## monoclinic LaYRh$_2$Ge$_4$ (No. 12), Pb$_\text{Ge}$ (site 2 of 3), 1 in every 16 substituted
r²SCAN results
substitution energy E$_{sub}$: 1.05 eV